Simulation summary

With r²SCAN, we obtain for rock-salt zirconium nitride (Fm-3m) a mean density of states in a window of roughly ±0.2 eV centred on E_F of 0.314 states/eV per atom and a Fermi velocity averaged over the Fermi surface of 10.72 10⁵ m/s. Calculations on PtPdGeSi (100) (Pmn2_1) (d_slab = 7.1 Å) with PW91 yield a mean density of states in a window of roughly ±0.2 eV centred on E_F of 0.394 states/eV per atom.